Simulation summary

Calculations on the (10-10) surface of CoNiAs (space group P-62m) (20.8 Å film) with DFT (PBEsol) yield a γ_surf of 1.7 J m-2.